Computed values

crystal  space group  system  method  remark  density of states within about 0.4 eV of the Fermi level [states/eV per atom]
Cu3NF3  Pm-3m  C substituting for N, 1 in 4  WC  doubtful: the average over energy may be far from the value at the Fermi level itself, and can even change the other way  0.572
Ti2Rh  I4/mcm  -  r2SCAN  -  1.368
PtGa2  I4/mmm  Zn substituting for Ga, under -0.8% of biaxial strain in the (001) plane, 12.5% Zn  PBEsol  -  0.368
TiTaCN  R3m  -  r2SCAN  -  0.323
W2MoSi6  Fmmm  neutral silicon on the tungsten site, 27-atom supercell  LDA  -  0.239
Li2Pd7Pt5Cd2  I-42m  -  PBE  -  0.781
Sr4Pd8As4BiSbP2  I4mm  -  PBEsol  -  0.422
NbWCSi  Pmm2  -  PBE  -  0.439
Y3Sc2InP6  P3m1  -  LDA  -  0.177
pyrite PdSe2  -  -  LDA  -  0.577
Ba2Pd4BiAs3  I4mm  palladium-site copper, with 25% copper  AM05  -  0.370
Cu3Au-type HfIr3  -  hafnium-site scandium, 1/8 substitution  PBEsol  -  0.764
Sr3Zn4Sb4  C2/m  neutral antimony vacancy (6-fold site), 33-atom supercell  RPBE  -  0.299
TiTaAl6  P4/mmm  neutral aluminum on the tantalum site, 32-atom supercell  PBE  -  0.324
Ta3WSi2  C2  silicon-site arsenic (next to 2 Si and 8 Ta), with 8.33% arsenic  RPBE  -  0.632
BaSrGa3Al  P3m1  strontium-site sodium, 1/4 substitution  vdW-DF  -  0.537